Computed values

| Compound | Symmetry | Case | Method | Computed E<sub>g</sub> [eV] |
|---|---|---|---|---|
| trigonal Cd<sub>3</sub>MgZn<sub>2</sub>O<sub>6</sub> | P31m, trigonal | uniaxially strained by +1% along [11-20], zero transverse strain | r²SCAN+D3(BJ)-ATM | 0.8 |